Simulation summary

crystal & symmetry & functional & result \\
\hline
Br3CdCs2I & Cc & r²SCAN & V/N 45.3 Å3/atom \\
Cu2GeMgSe4 & Pmn21 & r²SCAN & magnetic moment per atom 0.00 μB/atom \\
Al2CN2Si & P63mc & r²SCANh & formation energy -1.18 eV atom⁻¹ \\
Cd3CsLiTe4 & C222 & r²SCAN+rVV10 & formation energy -0.78 eV atom⁻¹ \\